Formula  Symmetry  Case  Method  Cell volume per atom [Å³ per atom]
RuCo2Ag  P3m1  at 9 GPa  OFR2  12.4